Computed values

compound, case, functional, remark, result
H₃PO₄-induced Si–O bond scission in Si(CH₃)(OH)₂–OSiH₃ (low-k OSG cluster model) in water, "6 extra explicit H2O, [etchant] = 1 M, associative pathway", PBE0-D3(BJ)/SMD//B3LYP-D4, this method missed its lab check, "Gibbs energy of the reactant complex relative to the separated reactants (25 °C) 7.4 kJ/mol; Gibbs energy of the first transition state relative to the separated reactants (Si-O forms and 2 H transfers, 25 °C) 70.2 kJ/mol; Gibbs energy of the second transition state relative to the separated reactants (Si-O breaks, 25 °C) 71.1 kJ/mol; Gibbs energy of the product complex relative to the separated reactants (25 °C) 22.8 kJ/mol"
the aqueous cleavage of the Ti-O bond of TiF3-OTi(OH)3 (a cluster model of TiO2) by H3PO4, "3 further explicit waters, etchant at 1 mol/L, a path on which the metal first binds the new group", r2SCAN-D4/SMD//B3LYP-D4, "this method missed its lab check; includes the metal's uptake of water; the metal may hold too few waters; forms with a further bridge, which can be much lower, were left out", "Gibbs energy of the reactant complex relative to the separated reactants (25 °C) -45.0 kJ/mol; Gibbs energy of the first transition state relative to the separated reactants (Ti-O forms, 25 °C) -24.9 kJ/mol; Gibbs energy of the first intermediate relative to the separated reactants (with the bond whole and a new group other than water on the metal, 25 °C) -63.8 kJ/mol; Gibbs energy of the second transition state relative to the separated reactants (H transfer, 25 °C) -43.5 kJ/mol; Gibbs energy of the second intermediate relative to the separated reactants (with the bond whole and a new group other than water on the metal, 25 °C) -49.2 kJ/mol; Gibbs energy of the third transition state relative to the separated reactants (Ti-O breaks, 25 °C) -18.1 kJ/mol"
aqueous cleavage of the Si-N bond of Si(OPO(OH)2)(OH)2-NHSiH3 (a cluster model of nitride in phosphoric acid) by H2PO4⁻, "3 extra explicit H2O, [etchant] = 1 M, associative pathway", PBE0-D3(BJ)/SMD//B3LYP-D4, this method missed its lab check, "Gibbs energy of the reactant complex relative to the separated reactants (25 °C) -46.4 kJ/mol; Gibbs energy of the first transition state relative to the separated reactants (Si-O forms, 25 °C) -7.4 kJ/mol; Gibbs energy of the intermediate relative to the separated reactants (adduct, 25 °C) -43.7 kJ/mol; Gibbs energy of the second transition state relative to the separated reactants (Si-N breaks, 25 °C) -33.1 kJ/mol; Gibbs energy of the product complex relative to the separated reactants (25 °C) -78.0 kJ/mol"
hydrolysis of the Si-Si bond in Si(OH)₃-SiH₂F (a cluster model of silicon) in aqueous solution, "pure water, 3 explicit water molecules added, via the associative pathway", r2SCAN-D4/SMD//B3LYP-D4, this method missed its lab check, "Gibbs energy of the reactant complex relative to the separated reactants (25 °C) 6.3 kJ/mol; Gibbs energy of the first transition state relative to the separated reactants (Si-O forms, 25 °C) 47.5 kJ/mol; Gibbs energy of the first intermediate relative to the separated reactants (adduct, 25 °C) 40.0 kJ/mol; Gibbs energy of the second transition state relative to the separated reactants (Si-Si breaks and H transfer, 25 °C) 91.7 kJ/mol; Gibbs energy of the second intermediate relative to the separated reactants (with the bond broken and a new group on the center, 25 °C) 57.3 kJ/mol; Gibbs energy of the third transition state relative to the separated reactants (3 H transfers, 25 °C) 49.1 kJ/mol"
F⁻-induced Mo–O bond scission in the MoO₃ model cluster MoO₂(OH)-OMoO₂OH in water, "6 additional explicit waters, etchant concentration 1 mol/L, via initial coordination of the entering group to the metal", r2SCAN-D4/SMD//B3LYP-D4, "this method missed its lab check; includes the metal's uptake of water; the metal may hold too few waters; forms with a further bridge, which can be much lower, were left out", "Gibbs energy of the reactant complex relative to the separated reactants (25 °C) -51.4 kJ/mol; Gibbs energy of the first transition state relative to the separated reactants (Mo-F forms and H transfer, 25 °C) -39.5 kJ/mol; Gibbs energy of the intermediate relative to the separated reactants (with the bond whole and a new group other than water on the metal, 25 °C) -74.8 kJ/mol; Gibbs energy of the product complex relative to the separated reactants (25 °C) -49.1 kJ/mol"
Si-Si bond cleavage in SiH(SiH₃)₂-SiH₃ (a cluster model of silicon) by F⁻ in aqueous solution, "no additional explicit waters, 1 M etchant, associative pathway", ωB97M-V/SMD//B3LYP-D4, "this method missed its lab check; with so few waters the separated reactants lie too high, so the etchant seems too reactive", "Gibbs energy of the reactant complex relative to the separated reactants (25 °C) -3.1 kJ/mol; Gibbs energy of the first transition state relative to the separated reactants (Si-F forms, 25 °C) -0.7 kJ/mol; Gibbs energy of the intermediate relative to the separated reactants (adduct, 25 °C) -24.7 kJ/mol; Gibbs energy of the product complex relative to the separated reactants (25 °C) 23.2 kJ/mol"
"WO₂(OH)-NHWO₂OH + OH⁻ reaction in water (W–N cleavage, cluster model of an oxidized W nitride surface)", "reactants plus 3 explicit H2O, etchant conc. 1 M, hydrolysis route", r2SCAN-D4/SMD//B3LYP-D4, "this method missed its lab check; includes the metal's uptake of water; the metal may hold too few waters; forms with a further bridge, which can be much lower, were left out", "Gibbs energy of the reactant complex relative to the separated reactants (25 °C) -123.8 kJ/mol; Gibbs energy of the transition state relative to the separated reactants (W-N breaks, 25 °C) -113.7 kJ/mol; Gibbs energy of the product complex relative to the separated reactants (25 °C) -192.2 kJ/mol"
"the aqueous oxidation of the Si-Si bond of SiH-Si at a corner of a ten-atom cage cut from silicon and capped with H, as on a (111) face (a cluster model of silicon) by H2SO5", "3 further explicit waters, etchant at 1 mol/L, its parts already together, one-step oxidation", ωB97M-V/C-PCM//B3LYP-D4, this method missed its lab check, "Gibbs energy of the reactant complex relative to the separated reactants (25 °C) 38.2 kJ/mol; Gibbs energy of the transition state relative to the separated reactants (2 Si-O bonds form, Si-Si breaks, O-O breaks and 2 H transfers, 25 °C) 160.7 kJ/mol; Gibbs energy of the product complex relative to the separated reactants (25 °C) -442.5 kJ/mol"
"aqueous-phase rupture of the Sn–N linkage in Sn(OH)₃-NHSn(OH)₃, a molecular model of surface-oxidised tin nitride, by water alone", "3 extra explicit H2O, pure water, hydrolysis reaction", r2SCAN-D4/SMD//B3LYP-D4, "this method missed its lab check; includes the metal's uptake of water; the metal may hold too few waters; forms with a further bridge, which can be much lower, were left out", Gibbs energy of the reactant complex relative to the separated reactants (25 °C) -125.5 kJ/mol; Gibbs energy of the product complex relative to the separated reactants (25 °C) -133.4 kJ/mol
"aqueous Ge(SiH₃)(OH)₂-SiH₃ + HF reaction (Ge–Si cleavage, SiGe cluster model)", "1 explicit waters beyond the reactants, c(etchant) = 1 mol/L, direct, no adduct", DLPNO-CCSD(T)/CBS//B3LYP-D4 plus ωB97M-V/SMD solvation, this method missed its lab check, "Gibbs energy of the reactant complex relative to the separated reactants (25 °C) 21.0 kJ/mol; Gibbs energy of the transition state relative to the separated reactants (Ge-F forms, Ge-Si breaks and H transfer, 25 °C) 203.5 kJ/mol; Gibbs energy of the product complex relative to the separated reactants (25 °C) -18.7 kJ/mol"
the aqueous cleavage of the Sc-O bond of ScF2(H2O)-OSc(OH)2(H2O) (a cluster model of Sc2O3) by HF2⁻, "3 further explicit waters, etchant at 1 mol/L, a path on which the metal first binds the new group", LC-ωPBE-D3(BJ)/SMD//B3LYP-D4, "this method missed its lab check; includes the metal's uptake of water; the metal may hold too few waters; forms with a further bridge, which can be much lower, were left out", "Gibbs energy of the reactant complex relative to the separated reactants (25 °C) -85.3 kJ/mol; Gibbs energy of the first transition state relative to the separated reactants (Sc-F forms, 25 °C) -53.0 kJ/mol; Gibbs energy of the first intermediate relative to the separated reactants (with the bond whole and a new group other than water on the metal, 25 °C) -113.6 kJ/mol; Gibbs energy of the second transition state relative to the separated reactants (Sc-F forms, 25 °C) -86.8 kJ/mol; Gibbs energy of the second intermediate relative to the separated reactants (with the bond whole and a new group other than water on the metal, 25 °C) -127.5 kJ/mol; Gibbs energy of the third transition state relative to the separated reactants (2 H transfers, 25 °C) -93.7 kJ/mol"
silicon nitride wet-etch step in which aqueous HF with H₃PO₄ breaks the Si-N bond of the model cluster Si(NH₂)₂(OH)-N(SiH₃)₂, "microsolvated by 3 additional H2O, c(preassociated etchant) = 1 mol/L, associative path", ωB97M-V/C-PCM//B3LYP-D4, this method missed its lab check, "Gibbs energy of the reactant complex relative to the separated reactants (25 °C) 15.9 kJ/mol; Gibbs energy of the first intermediate relative to the separated reactants (adduct, 25 °C) -18.0 kJ/mol; Gibbs energy of the second transition state relative to the separated reactants (2 H transfers, 25 °C) 7.1 kJ/mol; Gibbs energy of the second intermediate relative to the separated reactants (adduct, 25 °C) -51.9 kJ/mol; Gibbs energy of the third transition state relative to the separated reactants (Si-F forms and 2 H transfers, 25 °C) 6.5 kJ/mol; Gibbs energy of the third intermediate relative to the separated reactants (adduct, 25 °C) -85.5 kJ/mol"
the aqueous oxidation of the Ge-H bond of Ge(SiH3)3-H (a cluster model of SiGe) by H2O2 with HCl, "3 further explicit waters, etchant at 1 mol/L, its parts already together, one-step oxidation", ωB97M-V/SMD//B3LYP-D4, this method missed its lab check, "Gibbs energy of the reactant complex relative to the separated reactants (25 °C) 29.6 kJ/mol; Gibbs energy of the transition state relative to the separated reactants (Ge-O forms, H-O forms, Ge-H breaks, O-O breaks and H transfer, 25 °C) 125.2 kJ/mol; Gibbs energy of the product complex relative to the separated reactants (25 °C) -365.8 kJ/mol"
F⁻-mediated scission of the Si-Si σ bond in Si(OH)₃-Si(OH)₃ in water (cluster model of silicon), "3 extra explicit H2O, [etchant] = 1 M, associative pathway", r2SCAN-D4/SMD//B3LYP-D4, this method missed its lab check, "Gibbs energy of the reactant complex relative to the separated reactants (25 °C) -12.0 kJ/mol; Gibbs energy of the first transition state relative to the separated reactants (Si-F forms, 25 °C) 21.3 kJ/mol; Gibbs energy of the first intermediate relative to the separated reactants (adduct, 25 °C) 14.0 kJ/mol; Gibbs energy of the second transition state relative to the separated reactants (Si-Si breaks, 25 °C) 65.0 kJ/mol; Gibbs energy of the second intermediate relative to the separated reactants (with the bond broken and a new group on the center, 25 °C) 35.1 kJ/mol; Gibbs energy of the product complex relative to the separated reactants (25 °C) -129.3 kJ/mol"
rupture of the Si–N linkage of Si(NH₂)₂(OH)–NHSiH₃ (a molecular model of silicon nitride) on reaction with the F⁻ ion in water, "6 extra explicit H2O, [etchant] = 1 M, associative pathway", ωB97M-V/C-PCM//B3LYP-D4, this method missed its lab check, "Gibbs energy of the reactant complex relative to the separated reactants (25 °C) 23.8 kJ/mol; Gibbs energy of the first transition state relative to the separated reactants (Si-F forms, 25 °C) 40.2 kJ/mol; Gibbs energy of the first intermediate relative to the separated reactants (adduct, 25 °C) 29.5 kJ/mol; Gibbs energy of the second transition state relative to the separated reactants (H transfer, 25 °C) 58.0 kJ/mol; Gibbs energy of the second intermediate relative to the separated reactants (adduct, 25 °C) 61.4 kJ/mol; Gibbs energy of the product complex relative to the separated reactants (25 °C) -7.7 kJ/mol"
"breaking of the Zr-O bond in a cluster model of ZrO₂, Zr(OH)₃-OZr(OH)₃, on reaction with OH⁻ in the aqueous phase", "reactants plus 3 explicit H2O, etchant conc. 1 M, hydrolysis route", PBE0-D3(BJ)/SMD//B3LYP-D4, "this method missed its lab check; includes the metal's uptake of water; the metal may hold too few waters; forms with a further bridge, which can be much lower, were left out", "Gibbs energy of the reactant complex relative to the separated reactants (25 °C) -83.9 kJ/mol; Gibbs energy of the transition state relative to the separated reactants (Zr-O breaks, 25 °C) -43.0 kJ/mol"
Si-Si bond cleavage in SiH(SiH₃)₂-SiH₃ (a cluster model of silicon) by HF₂⁻ in aqueous solution, "4 extra explicit H2O, [etchant] = 1 M, associative pathway", ωB97M-V/C-PCM//B3LYP-D4, this method missed its lab check, "Gibbs energy of the reactant complex relative to the separated reactants (25 °C) 32.3 kJ/mol; Gibbs energy of the first transition state relative to the separated reactants (Si-F forms and 2 H transfers, 25 °C) 74.1 kJ/mol; Gibbs energy of the intermediate relative to the separated reactants (adduct, 25 °C) 64.0 kJ/mol; Gibbs energy of the second transition state relative to the separated reactants (Si-Si breaks and 2 H transfers, 25 °C) 122.8 kJ/mol; Gibbs energy of the product complex relative to the separated reactants (25 °C) -46.1 kJ/mol"
reaction of H₂O₂ with Zr(OH)₃–OZr(OH)₃ (model compound for ZrO₂) in water that cleaves the Zr–O linkage but not the reagent's O–O bond, "3 additional explicit waters, etchant concentration 1 mol/L, via initial coordination of the entering group to the metal", r2SCAN-D4/SMD//B3LYP-D4, "this method missed its lab check; includes the metal's uptake of water; the metal may hold too few waters; forms with a further bridge, which can be much lower, were left out", "Gibbs energy of the reactant complex relative to the separated reactants (25 °C) -64.1 kJ/mol; Gibbs energy of the first transition state relative to the separated reactants (Zr-O forms, 25 °C) -53.2 kJ/mol; Gibbs energy of the first intermediate relative to the separated reactants (with the bond whole and a new group other than water on the metal, 25 °C) -72.4 kJ/mol; Gibbs energy of the second transition state relative to the separated reactants (H transfer, 25 °C) -77.0 kJ/mol; Gibbs energy of the second intermediate relative to the separated reactants (with the bond whole and a new group other than water on the metal, 25 °C) -106.1 kJ/mol; Gibbs energy of the third transition state relative to the separated reactants (Zr-O forms, Zr-O breaks and H transfer, 25 °C) -57.5 kJ/mol"
"aqueous cleavage of the Si-Si bond of SiH-Si at a corner of a ten-atom cage cut from silicon and capped with H, as on a (111) face (a cluster model of silicon) by HF with H3O⁺", "reactants plus 3 explicit H2O, preformed etchant complex conc. 1 M, direct non-adduct route", r2SCAN-D4/SMD//B3LYP-D4, this method missed its lab check, "Gibbs energy of the reactant complex relative to the separated reactants (25 °C) 32.9 kJ/mol; Gibbs energy of the transition state relative to the separated reactants (Si-F forms, Si-Si breaks and 3 H transfers, 25 °C) 158.4 kJ/mol; Gibbs energy of the product complex relative to the separated reactants (25 °C) -8.8 kJ/mol"
"aqueous GeH₂(SiH₃)-SiH₃ + HF reaction (Ge–Si cleavage, SiGe cluster model)", "1 explicit waters beyond the reactants, c(etchant) = 1 mol/L, direct, no adduct", r2SCAN-D4/SMD//B3LYP-D4, this method missed its lab check, "Gibbs energy of the reactant complex relative to the separated reactants (25 °C) 28.5 kJ/mol; Gibbs energy of the intermediate relative to the separated reactants (with the bond broken and a new group on the center, 25 °C) 226.5 kJ/mol; Gibbs energy of the second transition state relative to the separated reactants (H transfer, 25 °C) 237.7 kJ/mol; Gibbs energy of the product complex relative to the separated reactants (25 °C) 22.8 kJ/mol"
Ge-H bond cleavage of cluster GeH₂(SiH₃)-H (SiGe model) by HF₂⁻(aq) with NH₄⁺(aq), "reactants plus 3 explicit H2O, preformed etchant complex conc. 1 M, direct non-adduct route", PBE0-D3(BJ)/SMD//B3LYP-D4, this method missed its lab check, "Gibbs energy of the reactant complex relative to the separated reactants (25 °C) 27.3 kJ/mol; Gibbs energy of the transition state relative to the separated reactants (Ge-F forms, Ge-H breaks and H transfer, 25 °C) 127.4 kJ/mol; Gibbs energy of the product complex relative to the separated reactants (25 °C) 31.6 kJ/mol"
NH₂O⁻ attack on SiH₂(GeH₃)–H (molecular model of SiGe) in water with rupture of the Si–H bond, "3 extra explicit H2O, [etchant] = 1 M, associative pathway", LC-ωPBE-D3(BJ)/SMD//B3LYP-D4, this method missed its lab check, "Gibbs energy of the reactant complex relative to the separated reactants (25 °C) 28.7 kJ/mol; Gibbs energy of the intermediate relative to the separated reactants (adduct, 25 °C) 16.5 kJ/mol; Gibbs energy of the second transition state relative to the separated reactants (Si-H breaks and H transfer, 25 °C) 74.5 kJ/mol; Gibbs energy of the product complex relative to the separated reactants (25 °C) -48.1 kJ/mol"
aqueous-phase silicon–nitrogen bond scission by two HF in silicon nitride modeled as the Si(NH₂)F₂-NHSiH₃ cluster, "microsolvated by 3 additional H2O, c(preassociated etchant) = 1 mol/L, associative path", LC-ωPBE-D3(BJ)/SMD//B3LYP-D4, this method missed its lab check, "Gibbs energy of the reactant complex relative to the separated reactants (25 °C) 32.2 kJ/mol; Gibbs energy of the first transition state relative to the separated reactants (Si-F forms, 25 °C) 36.0 kJ/mol; Gibbs energy of the first intermediate relative to the separated reactants (adduct, 25 °C) -36.4 kJ/mol; Gibbs energy of the second transition state relative to the separated reactants (Si-F forms and H transfer, 25 °C) -16.3 kJ/mol; Gibbs energy of the second intermediate relative to the separated reactants (adduct, 25 °C) -39.5 kJ/mol; Gibbs energy of the third intermediate relative to the separated reactants (adduct, 25 °C) -113.1 kJ/mol"
aqueous cleavage of the B-O bond of BF2-OSi(OH)3 (a cluster model of borosilicate glass) by F⁻ with NH4⁺, "microsolvated by 3 additional H2O, c(preassociated etchant) = 1 mol/L, associative path", ωB97M-V/C-PCM//B3LYP-D4, this method missed its lab check, "Gibbs energy of the reactant complex relative to the separated reactants (25 °C) 13.8 kJ/mol; Gibbs energy of the intermediate relative to the separated reactants (adduct, 25 °C) -53.7 kJ/mol; Gibbs energy of the second transition state relative to the separated reactants (B-F forms, B-O breaks and H transfer, 25 °C) 28.2 kJ/mol; Gibbs energy of the product complex relative to the separated reactants (25 °C) -68.8 kJ/mol"
"breaking of the In-As bond in a cluster model of InAs, In(OH)₂(H₂O)-AsH₂, on reaction with OH⁻ in the aqueous phase", "reactants plus 2 explicit H2O, etchant conc. 1 M, hydrolysis route", r2SCAN-D4/SMD//B3LYP-D4, this method missed its lab check; includes the metal's uptake of water; the metal may hold too few waters, "Gibbs energy of the reactant complex relative to the separated reactants (25 °C) -49.1 kJ/mol; Gibbs energy of the intermediate relative to the separated reactants (with the bond broken and no new group other than water on the metal, 25 °C) 48.3 kJ/mol; Gibbs energy of the second transition state relative to the separated reactants (H transfer, 25 °C) 51.1 kJ/mol; Gibbs energy of the product complex relative to the separated reactants (25 °C) 3.2 kJ/mol"
aqueous cleavage of the Si-O bond of Si(OH)2-O in the ring Si(OH)2O(SiH2O)4 (a cluster model of SiO2) by HF2⁻ with NH4⁺, "microsolvated by 3 additional H2O, c(preassociated etchant) = 1 mol/L, associative path", ωB97M-V/SMD//B3LYP-D4, this method missed its lab check, "Gibbs energy of the reactant complex relative to the separated reactants (25 °C) 9.6 kJ/mol; Gibbs energy of the first transition state relative to the separated reactants (Si-F forms, 25 °C) 39.9 kJ/mol; Gibbs energy of the first intermediate relative to the separated reactants (adduct, 25 °C) 24.4 kJ/mol; Gibbs energy of the second intermediate relative to the separated reactants (adduct, 25 °C) 29.5 kJ/mol; Gibbs energy of the third transition state relative to the separated reactants (Si-O breaks, 25 °C) 39.5 kJ/mol; Gibbs energy of the product complex relative to the separated reactants (25 °C) 14.0 kJ/mol"
hydrolysis of the Si-Si bond in SiF₃-Si(OH)₃ (a cluster model of silicon) in aqueous solution, "pure water, 3 explicit water molecules added, via the associative pathway", ωB97M-V/SMD//B3LYP-D4, this method missed its lab check, "Gibbs energy of the reactant complex relative to the separated reactants (25 °C) 1.9 kJ/mol; Gibbs energy of the first transition state relative to the separated reactants (Si-O forms and 2 H transfers, 25 °C) 40.9 kJ/mol; Gibbs energy of the intermediate relative to the separated reactants (adduct, 25 °C) 11.2 kJ/mol; Gibbs energy of the second transition state relative to the separated reactants (Si-Si breaks and H transfer, 25 °C) 88.1 kJ/mol; Gibbs energy of the product complex relative to the separated reactants (25 °C) -119.5 kJ/mol"
the aqueous cleavage of the Si-O bond of Si(OH)3-OB(OH)3⁻ (a cluster model of borosilicate glass) by HF with H3PO4, "3 further explicit waters, etchant at 1 mol/L, its parts already together, associative path", LC-ωPBE-D3(BJ)/SMD//B3LYP-D4, this method missed its lab check, "Gibbs energy of the reactant complex relative to the separated reactants (25 °C) -30.5 kJ/mol; Gibbs energy of the first transition state relative to the separated reactants (Si-F forms, 25 °C) 29.5 kJ/mol; Gibbs energy of the first intermediate relative to the separated reactants (adduct, 25 °C) 8.8 kJ/mol; Gibbs energy of the second intermediate relative to the separated reactants (adduct, 25 °C) -6.4 kJ/mol; Gibbs energy of the third transition state relative to the separated reactants (Si-O breaks, 25 °C) 3.7 kJ/mol; Gibbs energy of the product complex relative to the separated reactants (25 °C) -20.9 kJ/mol"
hydrolytic cleavage of the gallium–nitrogen bond of the GaN model compound Ga(OH)F(H₂O)-NHGa(OH)₂(H₂O) by H2O in an aqueous medium, "3 extra explicit H2O, pure water, hydrolysis reaction", ωB97M-V/SMD//B3LYP-D4, "this method missed its lab check; includes the metal's uptake of water; the metal may hold too few waters; forms with a further bridge, which can be much lower, were left out", "Gibbs energy of the reactant complex relative to the separated reactants (25 °C) -2.6 kJ/mol; Gibbs energy of the transition state relative to the separated reactants (Ga-N breaks, 25 °C) 50.9 kJ/mol; Gibbs energy of the product complex relative to the separated reactants (25 °C) -15.4 kJ/mol"
the aqueous cleavage of the Si-O bond of SiF3-OTi(OH)3 (a cluster model of a silicate of Ti) by HF, "3 further explicit waters, etchant at 1 mol/L, associative path", ωB97M-V/SMD//B3LYP-D4, "this method missed its lab check; includes the metal's uptake of water; the metal may hold too few waters; forms with a further bridge, which can be much lower, were left out", "Gibbs energy of the reactant complex relative to the separated reactants (25 °C) 3.6 kJ/mol; Gibbs energy of the first transition state relative to the separated reactants (Si-F forms, 25 °C) 12.3 kJ/mol; Gibbs energy of the first intermediate relative to the separated reactants (adduct, 25 °C) -24.8 kJ/mol; Gibbs energy of the second transition state relative to the separated reactants (2 H transfers, 25 °C) 21.8 kJ/mol; Gibbs energy of the second intermediate relative to the separated reactants (adduct, 25 °C) -4.3 kJ/mol; Gibbs energy of the third transition state relative to the separated reactants (Si-O forms, 25 °C) 2.3 kJ/mol"
aqueous cleavage of the Si-Sb bond of Si(OH)3-SbH2 (a cluster model of antimony-doped silicon) by water, "pure water, 3 explicit water molecules added, via the associative pathway", PBE0-D3(BJ)/SMD//B3LYP-D4, this method missed its lab check, "Gibbs energy of the reactant complex relative to the separated reactants (25 °C) 6.7 kJ/mol; Gibbs energy of the first transition state relative to the separated reactants (Si-O forms, 25 °C) 61.8 kJ/mol; Gibbs energy of the first intermediate relative to the separated reactants (adduct, 25 °C) 58.1 kJ/mol; Gibbs energy of the second transition state relative to the separated reactants (Si-Sb breaks and H transfer, 25 °C) 60.6 kJ/mol; Gibbs energy of the second intermediate relative to the separated reactants (with the bond broken and a new group on the center, 25 °C) 27.8 kJ/mol; Gibbs energy of the third transition state relative to the separated reactants (H transfer, 25 °C) 26.6 kJ/mol"
aqueous Si-C hydrolysis of low-k OSG (cluster model Si(OH)₃-CH₃), "4 additional explicit water molecules, pure water, direct pathway without an adduct", r2SCAN-D4/SMD//B3LYP-D4, this method missed its lab check, "Gibbs energy of the reactant complex relative to the separated reactants (25 °C) 7.2 kJ/mol; Gibbs energy of the transition state relative to the separated reactants (Si-O forms, Si-C breaks and 2 H transfers, 25 °C) 183.6 kJ/mol; Gibbs energy of the product complex relative to the separated reactants (25 °C) -79.2 kJ/mol"